When hexagonal WSi2 is calculated with HSE06, the calculated direct band gap is 1.167 eV and the optical transition energy (median) is 3.816 eV.

When Mg2PbO4 (C2/m) is calculated with HSE06, the calculated direct band gap is 3.028 eV and the optical transition energy (median) is 8.749 eV.

We ran r2SCAN+rVV10 on C32H34N2O2S2 (P-1, #2) (3 GPa) and found that its calculated direct band gap is 1.064 eV.

We ran GW (G₀W₀@r2SCAN) on ZnAl4As4S (R3m) (-2.4% biaxial strain in the (0001) plane) and found that its calculated direct band gap is 2.474 eV.

We ran GLLB-SC on Zr5SnN8 (F-43m) and found that its calculated direct band gap is 2.504 eV.

When wadsleyite (Mg2SiO4) (Imma) (at 10 GPa) is calculated with HSE06, the calculated direct band gap is 7.019 eV and the optical transition energy (median) is 15.21 eV. When Mg2SiO4 (forsterite, Pnma) at ambient pressure is measured, the band gap is 8.4 eV (single crystal).

When RbNaGeF6 (P312, #149) is calculated with r2SCAN, the calculated direct band gap is 7.067 eV.

When Cs4BeAsP (R3m, #160) is calculated with WC, the calculated direct band gap is 1.428 eV.

When ordered AgCd0.5Zn1.5GaS4 (P1, #1) (4 GPa) is calculated with HSE06, the calculated direct band gap is 2.850 eV.

We ran HSE06 on Ca4Zr3O10 (I4/mmm) (at 4 GPa) and found that its calculated direct band gap is 5.177 eV.

We ran rVV10 on C7H7NO2Se4 (P21/c, #14) and found that its calculated direct band gap is 1.313 eV.

We ran PBE0 on InGa7Se5S3 (P3m1) and found that its calculated direct band gap is 2.567 eV.

When LiBa2CuSb2 (P-6m2, #187) is calculated with evGW@r2SCAN, the calculated direct band gap is 1.126 eV.

We ran HSE06@PBE on ordered Hf0.5Zr0.5SnS4 (C2/m, #12) (+1.2% equibiaxial strain in (001)) and found that its calculated direct band gap is 1.113 eV.

We ran LC-ωPBE on Sc2Al3BN6 (R3, #146) (+1% equibiaxial strain in (0001)) and found that its calculated direct band gap is 9.921 eV.

We ran WC on WO3 (Pbcn) (+3.6% uniaxial strain along [001], other dimensions held) and found that its calculated direct band gap is 1.448 eV. Experiment gives unstrained WO3 (P21/c) a smallest direct gap of 3.5 eV (direct optical gap, photoelectrochemical).